Computed values

| crystal | system | method | remark | result |
|---|---|---|---|---|
| C_O defect near the interface between amorphous SiO2 and the amorphous InGaZnO4 beneath it | 1.2 Å into the amorphous SiO2 from interface 1 | HISS | one site in one model; one charge is only metastable; a nearby site is lower; a lower state of another sort isn't counted; includes a wider rearrangement of the stack; an unsure charge correction; the same calculation in HSE06 missed its lab check | transition level above valence band of amorphous InGaZnO4 (+4/+3) 4.74 eV |
| N_O defect near the interface between amorphous Al2O3 and the amorphous InGaZnO4 beneath it | 2.7 Å into the amorphous InGaZnO4 from interface 2 | HSE06 hybrid DFT | one site in one model; the glass itself may hold the carrier; the defect moves or rebonds away from this site; includes a wider rearrangement of the stack; an unsure charge correction; this method missed its lab check | transition level above valence band of amorphous InGaZnO4 (+4/-1) 2.10 eV |